Computed values

We ran r2SCAN+rVV10 on the band of the rock of CH3 bonded to N (mixed with the antisymmetric deformation of CH3 bonded to N; the highest in wavenumber of 3 such; one mode per cell) at the reacting site after the step SiMe3(NMe2) → SiMe3* + NMe2* on clean silicon (100) surface with p(2×2) dimer buckling (lateral cell size 1.2 nm²) (remark: not checked against measurements; this method's intensities are noisy on Si and Ge, and weak ones by twofold or more; the product may have lower forms) and found that its I_IR per cell (E ⊥ surface) is 9.2 km/mol.
When the band of the O-H stretch of hydrogen-bonded OH bonded to Si (one mode per cell) at the reacting site after the step O-H* + RuCp2 → O-Ru(C5H5)* + CpH on Q³ α-cristobalite SiO2(101) surface (4.9 SiOH nm⁻²) (lateral cell size 1.6 nm²) is calculated with PBEsol (remark: not checked against measurements; the product may have lower forms), the I_IR per cell (E ⊥ surface) is 30 km/mol.
We ran rev-vdW-DF2 on the band of the Ge-H stretch of GeH bonded to three Ge (5 modes per cell) at the reacting site before the step Ge-H* + Hf(NEtMe)4 → Ge-Hf(NEtMe)3* + HNEtMe on H-saturated Ge(100)-2×1 (two H per dimer, one on each Ge) (lateral cell size 1.3 nm²) (remark: not checked against measurements) and found that its I_IR per cell (E ⊥ surface) is 130 km/mol.
When the band of the N-H stretch of NH bonded to two Si (the lower in wavenumber of 2 such; one mode per cell) at the reacting site after the step N-H* + Hf(OMe)4 → N-Hf(OMe)3* + MeOH on β-Si3N4(0001) covered with NH2 (6.0 nm⁻²) and NH (6.0 nm⁻²) (lateral cell size 1.5 nm²) is calculated with PBEsol (remark: not checked against measurements; the product may have lower forms), the I_IR per cell (E ⊥ surface) is 9.3 km/mol.